With DFT-r2SCAN, we obtain for tetragonal TaV2Rh [P42/mmc, No. 131] a width of the energy range where the principal components of Re ε differ in sign of 0.00 eV and an average interband dielectric loss factor ε″ over the 800–2500 nm band of 68.